Calculated properties

B2Cu2SSe3 (space group Pc, monoclinic) / PBEsol (remark: doubtful: it relaxed to a cell whose proportions differ from the given one's by over 8%) / enthalpy of formation: -0.2 eV/atom
C2Cr2Hf (space group R-3m, rhombohedral) / RPA@r2SCAN (remark: doubtful: it includes the strain energy of another functional's geometry) / enthalpy of formation: -0.3 eV/atom
Co3PtS4Se4 (space group C2/m, monoclinic) / r2SCAN+rVV10 / enthalpy of formation: -0.4 eV/atom
KSrSiO3F (space group P-6m2) / LDA / enthalpy of formation: -3.1 eV/atom